zincblende Si0.5Ge0.5 by GFN1-xTB (tight binding) => volume 23.1 Å³/atom
cubic ReO3 (Pm-3m), at 10 GPa by GGA-PBEsol => N(E) within ~0.2 eV of EF 0.206 states/eV per atom, mean Fermi speed 9.121 10⁵ m/s, arithmetic mean of the Voigt and Reuss shear moduli 137.1 GPa, Young's modulus (Voigt–Reuss–Hill average) 357.7 GPa, C11 770.9 GPa, C12 70.96 GPa; vs expt.: ReO3 (ReO3 type, Pm-3m) at ambient pressure: C11 570 GPa (single crystal, 303 K, free vibration resonance), C12 7 GPa (single crystal, 303 K, free vibration resonance); ReO3 (cubic, Pm-3m) at ambient pressure: shear modulus 125.76 GPa (293 K, Hill average from single-crystal elastic constants, resonance)